Calculated properties

At the r2SCAN level, K3NpO4(OH)2·2H2O [P2_1/c, no. 14] shows a zz component of the Np electric-field-gradient tensor in its principal axis system of -64.8 ×10²¹ V/m² and a (Vxx − Vyy)/Vzz at the Np site of 0.61.
At the r²SCAN+rVV10 level, F4GeZn [C2/c, no. 15] shows a zz component of the Zn electric-field-gradient tensor in its principal axis system of -5.31 ×10²¹ V/m², a (Vxx − Vyy)/Vzz at the Zn site of 0.59, an absolute value of the nuclear quadrupole coupling constant of zinc of 15.7 MHz, a highest zero-field quadrupole resonance frequency of the Zn nuclei of 4.43 MHz, a zz component of the Ge electric-field-gradient tensor in its principal axis system of -9.47 ×10²¹ V/m² and a (Vxx − Vyy)/Vzz at the Ge site of 0.90.
According to r²SCAN+rVV10, C2H18F6N8O2Si [P-1, no. 2] has a zz component of the Si electric-field-gradient tensor in its principal axis system of 0.35 ×10²¹ V/m², a (Vxx − Vyy)/Vzz at the Si site of 0.16, a zz component of the C electric-field-gradient tensor in its principal axis system of 2.63 ×10²¹ V/m², a (Vxx − Vyy)/Vzz at the C site of 0.10, a zz component of the O electric-field-gradient tensor in its principal axis system of -13.9 ×10²¹ V/m² and a (Vxx − Vyy)/Vzz at the O site of 0.82.
At the r2SCAN level, Al4CeRhSi2 [P4/mmm, no. 123] shows a zz component of the Si electric-field-gradient tensor in its principal axis system of 0.24 ×10²¹ V/m² and a (Vxx − Vyy)/Vzz at the Si site of 0.88.
According to r2SCAN, CuPbSe3Y [Cmcm, no. 63] has a zz component of the Pb electric-field-gradient tensor in its principal axis system of -8.96 ×10²¹ V/m², a (Vxx − Vyy)/Vzz at the Pb site of 0.54, a zz component of the Y electric-field-gradient tensor in its principal axis system of 0.86 ×10²¹ V/m², a (Vxx − Vyy)/Vzz at the Y site of 0.56, a zz component of the Cu electric-field-gradient tensor in its principal axis system of 1.17 ×10²¹ V/m² and a (Vxx − Vyy)/Vzz at the Cu site of 0.51.
According to r2SCAN, Rb2Pb2O3 [I213] has a zz component of the Rb electric-field-gradient tensor in its principal axis system of 1.82 ×10²¹ V/m², a (Vxx − Vyy)/Vzz at the Rb site of 0.00, an absolute value of the nuclear quadrupole coupling constant of rubidium of 5.89 MHz, a highest zero-field quadrupole resonance frequency of the Rb nuclei of 2.94 MHz, a zz component of the Pb electric-field-gradient tensor in its principal axis system of -29.4 ×10²¹ V/m² and a (Vxx − Vyy)/Vzz at the Pb site of 0.00.
According to r2SCAN, FeIr4Ti5 [P4/mmm, no. 123] has a zz component of the Fe electric-field-gradient tensor in its principal axis system of 3.34 ×10²¹ V/m² and a (Vxx − Vyy)/Vzz at the Fe site of 0.00.
At the r2SCAN level, CuS8Ti4 [R-3m, no. 166] shows a zz component of the Cu electric-field-gradient tensor in its principal axis system of -2.64 ×10²¹ V/m², a (Vxx − Vyy)/Vzz at the Cu site of 0.00, an absolute value of the nuclear quadrupole coupling constant of copper of 14.0 MHz and a highest zero-field quadrupole resonance frequency of the Cu nuclei of 7.02 MHz.
At the r²SCAN+rVV10 level, ZnTe [P-3m1] shows a zz component of the Zn electric-field-gradient tensor in its principal axis system of 1.28 ×10²¹ V/m², a (Vxx − Vyy)/Vzz at the Zn site of 0.00, an absolute value of the nuclear quadrupole coupling constant of zinc of 3.76 MHz, a highest zero-field quadrupole resonance frequency of the Zn nuclei of 1.13 MHz, a zz component of the Te electric-field-gradient tensor in its principal axis system of 1.04 ×10²¹ V/m² and a (Vxx − Vyy)/Vzz at the Te site of 0.00.
According to r²SCAN+U, Ba4Cu5FeO14Y2 [Cmmm, no. 65] has a zz component of the Ba electric-field-gradient tensor in its principal axis system of 8.93 ×10²¹ V/m², a (Vxx − Vyy)/Vzz at the Ba site of 0.94, an absolute value of the nuclear quadrupole coupling constant of barium of 50.9 MHz, a highest zero-field quadrupole resonance frequency of the Ba nuclei of 29.0 MHz, a zz component of the Y electric-field-gradient tensor in its principal axis system of -1.87 ×10²¹ V/m² and a (Vxx − Vyy)/Vzz at the Y site of 0.69.
According to r²SCAN+rVV10, C4H8B8N2 [C2/c, no. 15] has a zz component of the N electric-field-gradient tensor in its principal axis system of -8.41 ×10²¹ V/m², a (Vxx − Vyy)/Vzz at the N site of 0.03, an absolute value of the nuclear quadrupole coupling constant of nitrogen of 4.16 MHz and a highest zero-field quadrupole resonance frequency of the N nuclei of 3.15 MHz.
According to r2SCAN, Hf6Ga2B [P-62m] has a zz component of the Ga electric-field-gradient tensor in its principal axis system of 9.64 ×10²¹ V/m², a (Vxx − Vyy)/Vzz at the Ga site of 0.00, an absolute value of the nuclear quadrupole coupling constant of gallium of 39.8 MHz, a highest zero-field quadrupole resonance frequency of the Ga nuclei of 19.9 MHz, a zz component of the B electric-field-gradient tensor in its principal axis system of -1.14 ×10²¹ V/m² and a (Vxx − Vyy)/Vzz at the B site of 0.00.